Simulation summary

Compound	Case	Functional	Remark	In-plane stress along the cell's 5.17 Å edge (of the equally strained bulk crystal, positive if tensile) [GPa]	In-plane stress perpendicular to the cell's 5.17 Å edge (of the equally strained bulk crystal, positive if tensile) [GPa]	In-plane shear stress magnitude along the cell's 5.17 Å edge (of the equally strained bulk crystal) [GPa]	Surface stress along the cell's 5.17 Å edge (positive if tensile) [N/m]	Surface stress perpendicular to the cell's 5.17 Å edge (positive if tensile) [N/m]	Magnitude of the shear surface stress along the cell's 5.17 Å edge [N/m]
free-standing HfO₂ slab (parent phase: polar orthorhombic Pca21, orientation: (101), cation layers: 8)	polar axis along c, under +3% biaxial strain, 1 OH⁻ adsorbed on the positive surface and 1 H⁺ on the negative surface per 39 Å² cell	r²SCAN+rVV10	not checked against measurements	12.45	8.34	0.04	-2.51	2.44	0.59